DFT results

formula & system & method & remark & additional specific resistance due to the solute [fΩ m²] & Sharvin-corrected specific resistance [fΩ m²] & average electron reflection coefficient [%] & area-normalised Landauer conductance, G/A [×10¹⁵ S/m²] \\
\hline
Zn at the Σ13 (431)[-111] symmetric tilt grain boundary in fcc Cu & substituting for Cu, 1.02 solute atoms per nm² & PBEsol + Landauer transport & the same calculation in r2SCAN missed its lab check on pure metals' clean boundaries; may not be converged & -0.009 & 0.132 & 13.3 & 1.004 \\
silicon at the symmetric [$\bar{1}$11] tilt boundary Σ7 (321) of bcc tungsten & substituting for W, 2.66 solute atoms per nm² & PBEsol + Landauer transport & the same calculation in r2SCAN missed its lab check on pure metals' clean boundaries; may not be converged & 0.43 & 1.53 & 58.3 & 0.3809 \\